## O at the bcc W Σ19(116)[1-10] STGB, interstitial site, solute coverage 1.62 atoms/nm²
PBEsol + SOC + Landauer transport results
remark: the same calculation in r2SCAN missed its lab check on pure metals' clean boundaries; the functionals differ widely on the added resistance; may not be converged
specific resistance added to the clean boundary's: 0.090 fΩ m²
specific resistance: 1.51 fΩ m²
mean electron reflection probability: 55.1 %
Landauer conductance per area: 0.3648 ×10¹⁵ S/m²

## ruthenium-containing Σ = 3 (111)[1-10] symmetrical tilt (coherent twin) boundary in face-centred cubic Rh, substitutional solute on the Rh site, 5.33 atoms nm⁻²
PBEsol + Landauer transport results
remark: the same calculation in r2SCAN missed its lab check on pure metals' clean boundaries; the solute hardly binds there; the solute's site lies off the boundary plane; may not be converged
specific resistance added to the clean boundary's: 0.0536 fΩ m²
specific resistance: 0.131 fΩ m²
mean electron reflection probability: 22.4 %
Landauer conductance per area: 1.706 ×10¹⁵ S/m²

## Cl at the Σ19 (331)[1-10] symmetric tilt grain boundary in fcc Cu, substituting for Cu, 0.9 solute atoms per nm²
r2SCAN + Landauer transport results
remark: this method missed its lab check on pure metals' clean boundaries; may not be converged
specific resistance added to the clean boundary's: 0.122 fΩ m²
specific resistance: 0.376 fΩ m²
mean electron reflection probability: 30.3 %
Landauer conductance per area: 0.8057 ×10¹⁵ S/m²

## Σ9(221)[1-10] STGB in CsCl-type RuAl with W substituted for Ru, solute concentration per unit boundary area: 1.25 nm⁻²
PBEsol + Landauer transport results
remark: the same calculation in r2SCAN missed its lab check on pure metals' clean boundaries; may not be converged
specific resistance added to the clean boundary's: 0.303 fΩ m²
specific resistance: 1.12 fΩ m²
mean electron reflection probability: 60.7 %
Landauer conductance per area: 0.5411 ×10¹⁵ S/m²